Crystal & Symmetry & System & Method & Formation energy [eV/atom] \\
\hline
orthorhombic TbPt2In & Pnma & - & r2SCAN & -1.0 \\
Ti24BN15 & R3 & no spin & r2SCAN & -1.5 \\
orthorhombic Sc3MgC4 & Immm & - & r2SCAN & 0.0 \\
monoclinic Li24Nb7WO32 & Cm & - & HSEsol & -2.5 \\